Q: What does r²SCAN give for BaRhPdIn2 (P4/nmm)?
A: The unscreened Drude plasma energy is 4.01 eV, the lowest bare plasma energy over all polarisations is 2.97 eV, the first (lowest) plasmon energy is 10.32 eV, the LSPR quality factor −ε′/ε″ (λ = 633 nm) is 0.55, the fraction of incident sunlight absorbed by an opaque specimen is 37 % and the visible light transmission (VLT) through a 10 nm film is 34 %.